crystal & symmetry & system & method & remark & result \\
\hline
beta-Ga2O3 & C2/m & Al on Ga's site next to interstitial O, charge -1, spin 1/2, on the Ga site with 6 O at a mean 2.00 Å, about C1 symmetry, nucleus: Ga with 6 O at 1.93 to 2.19 Å, 2.49 Å from the atom with the most spin & DFT-HSE06 & this charge is never the stable one & ⁶⁹Ga quadrupolar coupling constant C$_{Q}$ 23.6 MHz; quadrupole asymmetry parameter 0.46; spin density integrated over the atom's Voronoi cell -0.006 electrons; s-orbital spin population in the atom's PAW sphere -0.002 electrons; atomic p spin population ρ$_{p}$ (PAW sphere) -0.004 electrons \\
wurtzite GaN & P63mc & Fe on Ga's site next to interstitial H, charge 0, spin 2, about Cs symmetry, nucleus: Ga with 4 N at 1.93 to 1.95 Å, 3.24 Å from the atom with the most spin, mean of 2 alike & r2SCAN on HSE06 geometries & - & ⁶⁹Ga quadrupolar coupling constant C$_{Q}$ -3.06 MHz; spin density integrated over the atom's Voronoi cell 0.011 electrons \\